We ran LDA on Sn-alloyed polar Pca2₁ Hf0.5Zr0.5O2 with Sn on 12.5% of cation sites (cell and ions relaxed to zero stress, single Hf14Zr14Sn4O64 SQS cell) (remark: not checked against measurements) and found that its tr(ε_∞)/3 is 5.30.
When HfO2 in the tetragonal P42/nmc structure with Sr replacing 3.12% of the cations, charge-balanced by vacancies on 1.56% of the O sites (in-plane lattice fixed to the polar phase's (111) plane at +2% biaxial strain, most stable orientation of this phase, one Hf31SrO63 special quasirandom structure) is calculated with r2SCAN (remark: not checked against measurements; the tetragonal cell is distorted, and is tetragonal only on average), the tr(ε_∞)/3 is 4.62.
We ran HSE06 on polar Pca2₁ ZrO2 with cation-site fractions of 6.25% In and 6.25% Nb (cell and ions relaxed to zero stress, single Zr28In2Nb2O64 SQS cell) (remark: not checked against measurements) and found that its tr(ε_∞)/3 is 4.73.
When polar Pca2₁ HfO2 with cation-site fractions of 6.25% Ca and 6.25% Mo (cell and ions relaxed to zero stress, single Hf28Ca2Mo2O64 SQS cell) is calculated with r2SCAN+rVV10 (remark: not checked against measurements), the tr(ε_∞)/3 is 4.94.
We ran LDA on monoclinic HfO2 of space group P21/c doped with La (12.5% of cation sites) and Ge (6.25% of cation sites), compensated by vacancies on 3.12% of O sites (cell and ions relaxed to zero stress, single Hf26La4Ge2O62 SQS cell) (remark: not checked against measurements) and found that its tr(ε_∞)/3 is 4.96.
We ran HSE06 on Ca-doped monoclinic HfO2 (P21/c) with Ca on 6.25% of cation sites and charge-compensating vacancies on 3.12% of O sites (cell and ions relaxed to zero stress, single Hf30Ca2O62 SQS cell) (remark: not checked against measurements) and found that its tr(ε_∞)/3 is 4.15.
We ran r2SCAN on tetragonal (P42/nmc) ZrO2 with Al on 3.12% of the cation sites, Ga on 3.12% of the cation sites and compensating vacancies on 1.56% of the O sites (stress-free, one quasi-random Zr30AlGaO63 cell) (remark: not checked against measurements) and found that its tr(ε_∞)/3 is 4.97.
When tetragonal (P42/nmc) ZrO2 with Ge on 6.25% of the cation sites (clamped to the polar phase's (001) plane at -1% biaxial strain, in its own lowest orientation, one quasi-random Zr30Ge2O64 cell) is calculated with r2SCAN+rVV10 (remark: not checked against measurements), the tr(ε_∞)/3 is 5.02.
We ran LDA on Gd-doped monoclinic ZrO2 (P21/c) with Gd on 6.25% of cation sites and charge-compensating vacancies on 1.56% of O sites (cell and ions relaxed to zero stress, single Zr30Gd2O63 SQS cell) (remark: not checked against measurements) and found that its tr(ε_∞)/3 is 5.20.
We ran r2SCAN on (Al,Sc):HfO2, tetragonal P42/nmc, 6.25% Al plus 6.25% Sc cation-site substitution with compensating vacancies on 3.12% of O sites (cell and ions relaxed to zero stress, single Hf28Al2Sc2O62 SQS cell) (remark: not checked against measurements; the tetragonal cell is distorted, and is tetragonal only on average) and found that its tr(ε_∞)/3 is 4.57.
We ran HSE06 on monoclinic Hf0.5Zr0.5O2 of space group P21/c doped with Gd (3.12% of cation sites) and Ga (3.12% of cation sites), compensated by vacancies on 1.56% of O sites (cell and ions relaxed to zero stress, single Hf15Zr15GdGaO63 SQS cell) (remark: not checked against measurements) and found that its tr(ε_∞)/3 is 4.33.
We ran PBEsol on HfO2 in the tetragonal P42/nmc structure with Er replacing 6.25% of the cations, charge-balanced by vacancies on 1.56% of the O sites (in-plane lattice fixed to the polar phase's (001) plane at 0% biaxial strain, most stable orientation of this phase, one Hf30Er2O63 special quasirandom structure) (remark: not checked against measurements; the tetragonal cell is distorted, and is tetragonal only on average) and found that its tr(ε_∞)/3 is 5.07.
We ran HSE06 on monoclinic ZrO2 of space group P21/c doped with Al (12.5% of cation sites) and Si (6.25% of cation sites), compensated by vacancies on 3.12% of O sites (cell and ions relaxed to zero stress, single Zr26Al4Si2O62 SQS cell) (remark: not checked against measurements; the monoclinic phase is strongly distorted) and found that its tr(ε_∞)/3 is 4.19.
We ran r2SCAN on ZrO2 in the tetragonal P42/nmc structure with Gd replacing 6.25% of the cations, charge-balanced by vacancies on 1.56% of the O sites (in-plane lattice fixed to the polar phase's (001) plane at -2% biaxial strain, most stable orientation of this phase, one Zr30Gd2O63 special quasirandom structure) (remark: not checked against measurements) and found that its tr(ε_∞)/3 is 5.04.
When Ge-alloyed polar Pca2₁ Hf0.5Zr0.5O2 with Ge on 6.25% of cation sites (cell and ions relaxed to zero stress, single Hf15Zr15Ge2O64 SQS cell) is calculated with PBEsol (remark: not checked against measurements), the tr(ε_∞)/3 is 5.29.
When (La,Ge):ZrO2, tetragonal P42/nmc, 12.5% La plus 6.25% Ge cation-site substitution with compensating vacancies on 3.12% of O sites (cell and ions relaxed to zero stress, single Zr26La4Ge2O62 SQS cell) is calculated with r2SCAN (remark: not checked against measurements; the tetragonal cell is distorted, and is tetragonal only on average), the tr(ε_∞)/3 is 4.89.
We ran r2SCAN+rVV10 on Hf0.5Zr0.5O2 in the tetragonal P42/nmc structure with Zn replacing 3.12% of the cations, charge-balanced by vacancies on 1.56% of the O sites (in-plane lattice fixed to the polar phase's (001) plane at -2% biaxial strain, most stable orientation of this phase, one Zr16Hf15ZnO63 special quasirandom structure) (remark: not checked against measurements) and found that its tr(ε_∞)/3 is 4.89.
When tetragonal (P42/nmc) ZrO2 with La on 6.25% of the cation sites, Ga on 6.25% of the cation sites and compensating vacancies on 3.12% of the O sites (stress-free, one quasi-random Zr28La2Ga2O62 cell) is calculated with HSE06 (remark: not checked against measurements; the tetragonal cell is distorted, and is tetragonal only on average), the tr(ε_∞)/3 is 4.59.
When polar orthorhombic (Pca21) Hf0.5Zr0.5O2 with S on 3.12% of the anion sites (cell and ions relaxed to zero stress, single Hf16Zr16O62S2 SQS cell) is calculated with r2SCAN+rVV10 (remark: not checked against measurements), the tr(ε_∞)/3 is 5.11.
We ran HSE06 on Pca21-phase ZrO2 doped with 6.25% Al and 3.12% Ge (cation-site basis) and containing 1.56% compensating O vacancies (O-site basis) (cell and ions relaxed to zero stress, single Zr29Al2GeO63 SQS cell) (remark: not checked against measurements; the polar phase is strongly distorted) and found that its tr(ε_∞)/3 is 4.55.
We ran LDA on (Ga, Nb)-codoped t-ZrO2 (P42/nmc) with dopants on 6.25% and 6.25% of cation sites, respectively (cell and ions relaxed to zero stress, single Zr28Ga2Nb2O64 SQS cell) (remark: not checked against measurements; the cell is held, and may deform if free) and found that its tr(ε_∞)/3 is 5.62.
When tetragonal (P42/nmc) ZrO2 doped with 6.25 at.% Ti (cation basis) (cell and ions relaxed to zero stress, single Zr30Ti2O64 SQS cell) is calculated with HSE06 (remark: not checked against measurements; the cell is held, and may deform if free), the tr(ε_∞)/3 is 4.77.
When (La,Y):HfO2, tetragonal P42/nmc, 6.25% La plus 6.25% Y cation-site substitution with compensating vacancies on 3.12% of O sites (cell and ions relaxed to zero stress, single Hf28La2Y2O62 SQS cell) is calculated with HSE06 (remark: not checked against measurements; the tetragonal cell is distorted, and is tetragonal only on average), the tr(ε_∞)/3 is 4.36.
We ran HSE06 on monoclinic (P21/c) Hf0.5Zr0.5O2 with Lu on 6.25% of the cation sites and compensating vacancies on 1.56% of the O sites (stress-free, one quasi-random Hf15Zr15Lu2O63 cell) (remark: not checked against measurements) and found that its tr(ε_∞)/3 is 4.33.
When (Gd,Si):ZrO2, tetragonal P42/nmc, 12.5% Gd plus 6.25% Si cation-site substitution with compensating vacancies on 3.12% of O sites (cell and ions relaxed to zero stress, single Zr26Gd4Si2O62 SQS cell) is calculated with PBEsol (remark: not checked against measurements; the tetragonal cell is distorted, and is tetragonal only on average), the tr(ε_∞)/3 is 5.28.
We ran LDA on (Lu, Nb)-codoped t-ZrO2 (P42/nmc) with dopants on 12.5% and 12.5% of cation sites, respectively (cell and ions relaxed to zero stress, single Zr24Lu4Nb4O64 SQS cell) (remark: not checked against measurements) and found that its tr(ε_∞)/3 is 5.60.
We ran r2SCAN on Ti-doped monoclinic Hf0.5Zr0.5O2 (P21/c) with 3.12% of cation sites substituted (cell and ions relaxed to zero stress, single Zr16Hf15TiO64 SQS cell) (remark: not checked against measurements) and found that its tr(ε_∞)/3 is 4.77.
When tetragonal (P42/nmc) ZrO2 with Ce on 6.25% of the cation sites (clamped to the polar phase's (111) plane at 0% biaxial strain, in its own lowest orientation, one quasi-random Zr30Ce2O64 cell) is calculated with r2SCAN+rVV10 (remark: not checked against measurements), the tr(ε_∞)/3 is 5.23.
When (Al,Ga):Hf0.5Zr0.5O2, tetragonal P42/nmc, 3.12% Al plus 3.12% Ga cation-site substitution with compensating vacancies on 1.56% of O sites (cell and ions relaxed to zero stress, single Hf15Zr15AlGaO63 SQS cell) is calculated with PBEsol (remark: not checked against measurements; the tetragonal cell is distorted, and is tetragonal only on average; the cell is held, and may deform if free), the tr(ε_∞)/3 is 5.25.
We ran r2SCAN on tetragonal (P42/nmc) ZrO2 with Y on 9.38% of the cation sites and V on 9.38% of the cation sites (stress-free, one quasi-random Zr26Y3V3O64 cell) (remark: not checked against measurements) and found that its tr(ε_∞)/3 is 5.11.
We ran r2SCAN on Hf0.5Zr0.5O2 in the tetragonal P42/nmc structure with Sc replacing 6.25% of the cations, charge-balanced by vacancies on 1.56% of the O sites (in-plane lattice fixed to the polar phase's (111) plane at +3% biaxial strain, most stable orientation of this phase, one Hf15Zr15Sc2O63 special quasirandom structure) (remark: not checked against measurements; the tetragonal cell is distorted, and is tetragonal only on average) and found that its tr(ε_∞)/3 is 4.76.
We ran HSE06 on monoclinic ZrO2 of space group P21/c doped with Al (12.5% of cation sites) and Ge (6.25% of cation sites), compensated by vacancies on 3.12% of O sites (cell and ions relaxed to zero stress, single Zr26Al4Ge2O62 SQS cell) (remark: not checked against measurements) and found that its tr(ε_∞)/3 is 4.26.